| crystal | space group | method | average volume per atom [Å^3/atom] |
|---|---|---|---|
| orthorhombic Hf5Co2In4 | Pbam, no. 55 | DFT (r2SCAN) | 19.2 |